Ti5Sn in Cmmm, (100) surface, 4.0 Å film; SOGGA; work function 3.80 eV
NpRh$_{3}$ in R$\bar{3}$m; DFT-PBEsol; net magnetic moment 0.35 μB/atom